With HSE06, we obtain for ZnNiGeO4 [#63] a largest sphere-integrated Ni moment magnitude of 1.73 μ_B.

Calculations on C10H22 [P-1] with r2SCAN+rVV10 yield a mean atoms-in-molecules (AIM) charge on C of 0.02 e and a mean atoms-in-molecules (AIM) charge on H of -0.01 e.

Calculations on SrCuAu [#187] with r2SCAN yield a 400–700 nm absorption cross section per volume of a sphere in water in the small-particle limit of 22 μm²/μm³ and a 700–1350 nm absorption cross section per volume of a sphere in water in the small-particle limit of 12 μm²/μm³.

With r2SCAN, we obtain for Zr2VAgN [#123] a Drude plasma energy ħΩ_p of 2.99 eV, an RMS Fermi velocity of 3.24 ×10⁵ m/s, a figure of merit ρ_0λ of 19.1 ×10⁻¹⁶ Ω m², a minimum plasma frequency of 2.51 eV, a largest principal plasma frequency of 3.21 eV and a best-axis ρλ of 17.6 ×10⁻¹⁶ Ω m².